Calculated properties

Sn2RbKI6 (P4/mmm)
functional: PBE
average electron effective mass: 0.09 m₀

ordered Hf0.5Ti0.5S2 (P-3m1), (0001)-plane biaxial strain: -1%
functional: r2SCAN+D3(BJ)
strain energy per atom: 2.664 meV per atom
avg. in-plane stress (+ = tension): -1.887 GPa

RbK3SeTe4 (Imm2)
functional: PBE
energy relative to the ordered R3m structure: -0.354 meV per atom

HfTi3Nb2N6 (P4/mmm)
functional: PET-OMat-S (machine-learned potential)
K_0: 267 GPa

V3Ge (Pm-3m)
functional: PBEsol
E_f: -0.25 eV per atom
experimental value: V3Ge (cubic, Pm-3n): formation enthalpy -141.2 kJ/mol (298 K)

NbP (I4_1md), (110)-plane biaxial strain: +0.75%
functional: PBEsol
average volume per atom: 15.7 Å3/atom

Sc2Ga2AlN5 (R-3m)
functional: MACE-MPA-0 (machine-learned potential)
E_f: -1.01 eV per atom

AlB3N4 (Imm2), at 1 GPa
functional: PBE+D3(BJ)
remark: doubtful
hole effective mass m_h* harmonically averaged over directions: 1.124 m₀

CaPbF4 (R-3m)
functional: PBEsol
average electron effective mass: 0.58 m₀

Sn2Si3C4Ge (P3m1), -1.5% biaxial strain in the (0001) plane
functional: PBEsol
theoretical band gap: 0.00 eV

ordered Ta0.5Nb0.5W (P2/m), (001)-plane biaxial strain: -2%
functional: PBEsol
lattice constant a: 2.731 Å
lattice parameter b: 4.432 Å
c lattice constant: 5.428 Å
calculated density: 16.42 g/cm3
nearest-neighbor distance averaged over all atoms: 2.731 Å
min. W–1NN distance: 2.731 Å

GeO2 (P6_3/mmc)
functional: PBEsol
calculated density: 2.779 g/cm3
nearest-neighbor distance averaged over all atoms: 1.719 Å
lattice constant a: 5.614 Å
c lattice constant: 9.164 Å
average distance from the Ge site to its 4 nearest neighbors: 1.719 Å
experimental value: GeO2 (phase not stated): density 4.25 g/cm³

Nb2Ti2CN3 (Cmmm), -1.5% uniaxial strain along [001]
functional: PBEsol
longest N–neighbour distance in the first coordination sphere: 2.233 Å
⟨ε_⊥⟩: 0.460 %

VSnO4 (Cmmm), at 3 GPa
functional: r2SCAN+rVV10
magnetic moment per atom: 0.17 μB per atom

Sn3C2Ge (Cm)
functional: PET-OMat-S (machine-learned potential)
Debye temperature (elastic): 334.2 K

ThNa2F6 (P-62m)
functional: PBEsol
remark: without LO-TO splitting
top zone-centre optical mode: 455 cm-1